DFT results

Within DFT (r2SCAN), TiRbIO6 (No. 149) is found to have a principal component of the electric field gradient at the oxygen site of 12.6 ×10²¹ V/m², a ηQ(O) of 0.10, a magnitude of the O quadrupole coupling constant of 7.81 MHz and a highest NQR transition frequency for O of 2.34 MHz.